compound	symmetry	system	functional	density of states within about 0.2 eV of the Fermi level [states/eV per atom]
CaPb(110) surface	#123	20.1-Å-thick slab	DFT (LDA)	0.503